DFT results

surface step H2O* + F* → HF* + OH* on the (111) face of rhodium
functional: optB88-vdW//rev-vdW-DF2
remark: not checked against measurements
reaction energy at infinite separation of the adsorbed species: 0.21 eV

the reaction NH3* → NH2* + H* on Mo(110) precovered with 4.5 N(CH3)2 per nm², 1.12 nm² cell
functional: rev-vdW-DF2
remark: not checked against measurements; the layer rearranges into a higher form than its reference, and a lower one may exist
reaction energy at infinite separation of the adsorbed species: -1.05 eV

H-transfer step from adsorbed HCHO to the Ru(0001) surface, HCHO* → HCO* + H*
functional: optB88-vdW//rev-vdW-DF2
remark: not checked against measurements
reaction energy at infinite separation of the adsorbed species: -0.33 eV

amorphous SiO2, reaction Si-O + CH3OH → Si-OCH3 + H-O of one molecule with one Si-O bond, mean over 3 typical bonds
functional: r2SCAN+rVV10
remark: this method missed its lab check on reaction energies; a learned potential made the glass
E(product) − E(empty glass) − E(free molecule): 0.54 eV

scission of surface-bound CCH2CH2CCCHCHC into surface-bound CCH2CH2C and CCHCHC on Ir(111) predosed with O to 5.8 atoms/nm², A = 1.03 nm²
functional: rev-vdW-DF2
remark: not checked against measurements; the layer rearranges into a higher form than its reference, and a lower one may exist
reaction energy at infinite separation of the adsorbed species: -0.12 eV